Calculated properties

Compound	Space group	Case	Method	Remark	Result
rutile GeO2 (P42/mnm) doped with Ce on 2.08% of the Ge sites (7.5×10²⁰ cm⁻³)	-	neutral dopants repeated periodically, r2SCAN lattice constants of the undoped host, site symmetry mmm (D2h), SOC neglected	r²SCAN	not checked against measurements	calculated band gap E_g of the undoped host 2.453 eV
(101̄0) surface of fluorinated wurtzite-type ZnO, 11.9 F atoms/nm²	-	ligand transfer F* + TiBr4 → Br* + TiFBr3, which hands Br to a top Zn atom (originally bonded to 4 F and 1 O), A = 1.34 nm² per surface cell	transition-state theory on HSE06-D3(BJ)//r²SCAN+rVV10	r2SCAN+rVV10 missed its lab check on barriers; a higher saddle may lie on the way; a ligand has nearly transferred in the adsorbed state; a lower path may exist; the barrier may be largely the molecule's release from another site; the surface is metastable, as it has a lower form	common logarithm of the elementary-step rate constant in s⁻¹ at 150 °C, referenced to the adsorbed state 3.8; common logarithm of the elementary-step rate constant in s⁻¹ at 250 °C, referenced to the adsorbed state 5.8; common logarithm of the elementary-step rate constant in s⁻¹ at 350 °C, referenced to the adsorbed state 7.1
corundum (Al₂O₃)	-	carbon–chlorine complex (C_O–Cl_O), q = 0, S = 1/2, approximately C1 symmetry	HSE06	-	sum of Al atomic spin populations 0.10 electrons; sum of C atomic spin populations 0.73 electrons; sum of Cl atomic spin populations 0.06 electrons; sum of O atomic spin populations 0.11 electrons
interstitial H near the interface of SiO2 on relaxed Si0.25Ge0.75(001)	-	distance to interface 2 = 1.5 Å, in a-SiO₂, CN(O) = 1 at q = +1, CN(Si) = 1 at q = -1	HSE06	one site in one model; the H stays a proton, with its electrons on the stack's own atoms; this method missed its lab check; includes rebonding	vertical charge transition level above the Si₀.₂₅Ge₀.₇₅ VBM (charge 0 → +1) -0.25 eV; reorganization energy in the final charge state, q = 0 → +1 0.59 eV; total mass-weighted displacement, +1/0 7.2 amu^½ Å
Ge (Fd-3m) doped with 0.781 at.% substitutional Zn (3.4×10²⁰ cm⁻³)	-	neutral dopants in a periodic supercell, undoped r2SCAN lattice parameters, without SOC, CBM taken at L	TASK on r²SCAN geometries	not checked against measurements	Fermi level depth below the valence band maximum (undoped host, rigid-band approximation, same hole concentration) 0.361 eV; DOS at the Fermi level in the rigid-band approximation (undoped host, same hole density) 3.1e+21 per eV per cm³
Ge(001)–HfO₂ interface	-	Ge dangling bond (backed by three Ge) (charge -1; 0.2 Å into the Ge from the interface; nearest its centre are Ge at 0.0 Å, Ge at 2.5 Å and Ge at 2.5 Å) in a stack	PBEsol on HSE06 geometries	atoms' shifts narrowly missed their lab check; one small model of the interface; includes a wider rearrangement of the stack	initial-state contribution to the defect-induced Ge 2p binding-energy shift of an atom 0.0 Å from the defect's center -0.56 eV; defect-induced initial-state Ge 2p binding-energy shift averaged over 3 atoms 2.5 Å from the defect center -0.35 eV; initial-state contribution to the defect-induced O 1s binding-energy shift of an atom 3.0 Å from the defect's center 0.01 eV; initial-state contribution to the defect-induced O 1s binding-energy shift of an atom 3.1 Å from the defect's center 0.01 eV; initial-state contribution to the defect-induced O 1s binding-energy shift of an atom 3.4 Å from the defect's center 0.20 eV; initial-state contribution to the defect-induced O 1s binding-energy shift of an atom 3.5 Å from the defect's center -0.25 eV
La_Hf substitutional defect in the TiN(001)/m-HfO₂(010)/TiN(001) heterostructure with 3.7 O/nm² in excess	-	interface #1, 8.4 Å from the electrode's outermost atomic layer, in the monoclinic phase of HfO₂, CN = 7 (O), 9.4×10¹³/cm²	r²SCAN	one site in one model; not checked against measurements	ΔE_f at the electrode Fermi energy (reference states: dhcp-La, hcp-Hf) 1.61 eV
amorphous In-Ga-Zn oxide (In:Ga:Zn = 10:1:1)	-	O atom (neighbours In at 2.13 Å (which has 4 O), In at 2.21 Å (5 O), In at 2.38 Å (6 O), In at 2.40 Å (5 O); 2.5 Å from the defect) at an O vacancy (charge +2; the missing O was bonded to 4 In; nearest metals In at 2.3 Å, In at 2.5 Å, In at 2.5 Å, In at 3.1 Å and In at 3.6 Å)	HSE06 on r²SCAN geometries	such values missed their lab check; a learned potential made the glass; the sign means little, as η is near 1	C_Q (e²qQ/h) of ¹⁷O -1.48 MHz; asymmetry parameter of the nuclear quadrupole interaction 0.96
oxygen interstitial defect in amorphous In-Ga-Zn oxide of metal composition In:Ga:Zn = 1:3:2	-	where the defect of charge 0 is a peroxide species, first O coordinated to Ga at 1.88 Å and Zn at 2.05 Å, second to Zn at 2.13 Å and In at 2.21 Å	HSE06 (relaxed in HSE06)	a learned potential made the glass; not checked against measurements, and a related check on crystals missed; one site in one model; includes a lasting rearrangement of the glass	correlation energy U including structural relaxation -0.92 eV
cleavage of the Si–O bond in Si(OH)₃-OH by aqueous H₃PO₄	-	etchant at 1 mol/L, no additional explicit waters, associative path other than the lowest found	ωB97M-V/SMD//B3LYP-D4	this method missed its lab check	free energy of activation ΔG_act (25 °C, max. rise from reactants or any prior minimum) 60.2 kJ mol⁻¹
pre-reactive complex for the oxidative addition reaction Mo(CH₂CHCHCH₂)₂ + CH₃CH₂I → Mo(CH₂CHCHCH₂)₂(C₂H₅)I in the gas phase	-	S = 1	ωB97M-V//ωB97X-D3(BJ)	not checked against measurements	enthalpy minus the summed enthalpies of the isolated reactants, all at 298 K -60.2 kJ mol⁻¹
amorphous In-Ga-Zn oxide (In:Ga:Zn = 2:1:3)	-	O atom (bonded to 3 In; 3.72 Å from the defect) at an O vacancy holding two H (charge 0; as two H on metals; the missing O was bonded to 3 In and 1 Zn; nearest metals In at 2.0 Å, In at 2.1 Å, Zn at 2.5 Å, In at 2.6 Å and Zn at 3.2 Å)	LAK on r²SCAN geometries	such values missed their lab check; a learned potential made the glass	C_Q (e²qQ/h) of ¹⁷O 5.15 MHz
luzonite-type Ga₃AlAs₄	-	ruthenium-for-aluminum substitution (Ru_Al), ordered alloy	HSE06	less sure for a partly filled d or f shell	(+/0) CTL above the VBM 0.75 eV; (+/0) CTL below the CBM 0.93 eV; (0/-) CTL above the VBM 1.18 eV; (0/-) CTL below the CBM 0.49 eV
Si₂CN₄	Aea2	cadmium-for-carbon substitution (Cd_C)	r²SCAN	-	number of singly occupied orbitals in the +3 charge state 1; number of singly occupied orbitals in the +2 charge state 0.0; number of singly occupied orbitals in the 0 charge state 0.0; number of singly occupied orbitals in the -2 charge state 0.0; on-site magnetic moment of Cd in the +3 charge state, integrated over the PAW sphere 0.08 μB
short-circuited RuAl(110)/Hf₀.₅Zr₀.₅O₂(001)/RuAl(110) capacitor with a ferroelectric Pca2_1 film	-	10 cation layers thick, ordered alloy, CsCl-type RuAl strained to match the film, abrupt interfaces, single domain, polarization relative to cubic fluorite	spin-polarized r²SCAN+rVV10 on geometries relaxed without spin	the same calculation in r2SCAN+rVV10 missed its lab check; includes any change in the interface's bonding	change in electron Schottky barrier height on polarization reversal (P away from minus toward the electrode) -0.04 eV
amorphous indium zinc oxide with an atomic In:Zn ratio of 1:1	-	O atom (bonded to 3 In; 3.14 Å from the defect) at an O vacancy (charge +2; the missing O was bonded to 2 In and 2 Zn; nearest metals In at 2.1 Å, In at 2.2 Å, Zn at 2.4 Å, Zn at 2.7 Å and Zn at 3.3 Å)	HSE06 on r²SCAN geometries	such values missed their lab check; a learned potential made the glass; the sign means little, as η is near 1	C_Q (e²qQ/h) of ¹⁷O 3.64 MHz
amorphous gallium zinc oxide with an atomic Ga:Zn ratio of 5:1	-	O atom (bonded to 1 Ga and 2 Zn; 3.11 Å from the defect) at an O vacancy (charge 0; the missing O was bonded to 3 Ga; nearest metals Ga at 1.5 Å, Ga at 1.7 Å, Ga at 2.9 Å, Ga at 3.0 Å and Zn at 3.5 Å)	r²SCAN	such values missed their lab check; a learned potential made the glass; the sign means little, as η is near 1	C_Q (e²qQ/h) of ¹⁷O -5.43 MHz; asymmetry parameter of the nuclear quadrupole interaction 0.94
AlN	-	platinum-for-aluminum substitution (Pt_Al), charge +1, spin 1, about C3v symmetry, nucleus: N with 4 Al at 1.87 to 1.90 Å, 4.79 Å from the atom with the most spin, mean of 6 alike	HSE06	-	a_iso(¹⁴N) 1.19 MHz; ¹⁴N dipolar HFCC A_dip (A∥ = A_iso + 2A_dip) 0.50 MHz; e²Qq/h (¹⁴N) -0.13 MHz; nuclear quadrupole coupling asymmetry η 0.33; atomic spin population (Voronoi partitioning) 0.016 electrons; integrated s spin density inside the atomic PAW sphere 0.001 electrons
formation of [Mn(H₂PO₄)₂(H₂O)₄] from [Mn(H₂PO₄)(H₂O)₅]⁺ and H₂PO₄⁻ in aqueous solution with loss of H₂O	-	ligand, in any protonation state: phosphate	r²SCAN-D4/SMD//B3LYP-D4 with no outer waters	the same calculation in ωB97M-V/SMD missed its lab check; the method's mean absolute error on like measurements is 10.1 log units	log stability constant (log₁₀ K) at 25 °C 7.4
hydrogen interstitial close to the amorphous HfO₂/amorphous In₂O₃ interface	-	3.4 Å from interface 1 in a-HfO₂, bonded to 1 O for q = +1 and to 2 Hf for q = -1, E_F at the VBM of a-In₂O₃, relative to H₂ molecules	HISS	one site in one model; not checked against measurements	formation energy (q = 0) 2.42 eV
•N≡Ga3 dangling bond with an added H, near the interface of Si₃N₄ on GaN(11̄00)	-	1.1 angstroms inside the GaN from interface 2	r²SCAN	one site in one model; a lower structure may be missing; not checked against measurements	binding energy of H referenced to interstitial H (5.3 Å into GaN), Fermi energy at the VBM of GaN, positive = bound 2.22 eV; binding energy (bound if positive) versus interstitial H at a depth of 5.3 Å in GaN, Fermi energy at mid-gap of GaN 3.27 eV; energy gained by moving H from an interstitial site 5.3 Å into GaN to the bound site, E_F at the conduction-band edge of GaN 2.91 eV
CuAl₂	I4/mcm	randomly distributed substitutional Zn on Al sites, 18% of Al sites, equivalent to 11.9 per 100 total lattice sites, no thermal vibrations, isotropic average	PBEsol + Kubo-Greenwood	-	residual resistivity ρ_0 6.1 uOhm cm; specific residual resistivity of the defects ρ_0/c 0.51 μΩ cm per % of sites
monoclinic Ga₂O₃	-	tin–zinc complex (Sn_Ga–Zn_Ga), lowest-energy configuration for each charge state	HSEsol	the pair may not be bound; not checked against measurements	relaxation volume ΔV_rel of the +2 charge state, Fermi energy at the valence band edge 11.6 Å^3; V_rel (q = +2, E_F = CBM) 25.8 Å^3
4H-SiC	-	beryllium–beryllium complex (Be_Si–Be_Si), 4H polytype, charge -1, spin 1/2, on the hexagonal site of Si and the hexagonal site of Si, about C1 symmetry, nucleus: Si with 4 C at 1.87 to 1.89 Å, 1.87 Å from the atom with the most spin	PBEsol on HSE06 geometries	-	atomic spin population (Voronoi partitioning) 0.006 electrons
ZrSiO4	I41/amd	F on O's site, charge 0, spin 1/2, about Cs symmetry, nucleus: F with 1 Si at 1.65 Å and 1 Zr at 2.28 Å, part of the defect, 2.83 Å from the atom with the most spin	PBEsol on HSE06 geometries	this charge is never the stable one	atomic spin population (Voronoi partitioning) 0.051 electrons
amorphous gallium zinc oxide with an atomic Ga:Zn ratio of 2:1	-	Ga atom (bonded to 4 O at 1.83 to 1.91 Å), melt-quench model no. 4, without defects	r²SCAN with semicore states	such values missed their lab check; a learned potential made the glass	quadrupole interaction constant C_Q of the ⁷¹Ga nucleus 20.0 MHz
silanol-terminated SiO₂ (α-cristobalite, (101) face) with 4.9 single ≡Si–OH sites per nm²	-	Cl atom (in ClOV; bonded to V) of the adsorbed product of the step O-VOCl2* + H → O-VOCl* + HCl (earlier: VOCl3 binds at O-H and loses Cl as HCl), adsorption density 0.61 nm⁻²	HSE06 ΔSCF on r²SCAN+rVV10 geometries	not checked against measurements; the product may have lower forms	Cl 2p3/2 XPS chemical shift referenced to the Cl atom bonded to V in the free VOCl₃ molecule -1.76 eV
the reaction N2H4* → NH2NH* + H* on Rh(211) precovered with 1.7 acac per nm²	-	1.78 nm² cell, acac: acetylacetonate	RPBE//rev-vdW-DF2	the clean surface's cell may differ in width	transition-state destabilisation relative to the clean surface, both energies referenced to the gas (positive = less stable) 0.21 eV
zinc-blende ZnS	-	cobalt-for-zinc substitution (Co_Zn), net spin moment: 3 μB for charge 0, 2 μB for charge -1	r²SCAN	this method missed its lab check	(0/-) CTL above the VBM 2.30 eV; (0/-) CTL below the CBM 0.41 eV
amorphous 3:1:2 indium-gallium-zinc oxide	-	O atom (bonded to 4 In; 3.40 Å from the defect) at an O vacancy with one H 2.3 Å away (charge -1; as H on metal; the missing O was bonded to 3 In and 1 Ga; the metals nearest to the vacant site are Ga at 1.8 Å, In at 2.1 Å, In at 2.3 Å, In at 2.7 Å and Zn at 3.0 Å)	HSE06 on r²SCAN geometries	such values missed their lab check; a learned potential made the glass; the structure isn't a minimum in HSE06; it may ionize in a larger cell; metals trap two of the electrons, and in HSE06 such forms are almost never as stable as charge +1	C_Q (e²qQ/h) of ¹⁷O 3.61 MHz
amorphous InGaZnO₄ surface with 6.9 OH groups per nm²	-	band of the scissor of CH2 bonded to C and N (mixed with the antisymmetric deformation of CH3 bonded to C; 2 modes per cell) at the reacting site before the step O-SiH2(NEt2)* + H2O → O-SiH2(OH)* + HNEt2 (earlier: SiH2(NEt2)2 binds at O-H and loses NEt2 as HNEt2), A_cell = 1.2 nm²	PBEsol	such values missed their lab check in r2SCAN+rVV10; one small patch, and a learned potential made the glass	mean harmonic wavenumber weighted by IR intensity 1425 cm⁻¹
a shorted capacitor of polar (Pca21) ZrO2 (111) between Ru(0001) electrodes	-	6 cation planes thick, hcp Ru strained to fit the film, abrupt single-domain model, polarization counted from cubic fluorite, with 1/2 F added for each outermost cation at its top interface, polarized toward the top interface, at the interface that the polarization points toward	r²SCAN+rVV10	not checked against measurements; the film became distorted at an interface; the film reconstructed here	density of atomic contacts across the interface between film-side F and electrode-side Ru 4.4 per nm²; closest F(film)···Ru(electrode) contact 2.07 angstrom; average F(film)–Ru(electrode) bond length 2.11 angstrom; density of atomic contacts across the interface between film-side O and electrode-side Ru 6.6 per nm²; closest O(film)···Ru(electrode) contact 2.10 angstrom; average O(film)–Ru(electrode) bond length 2.22 angstrom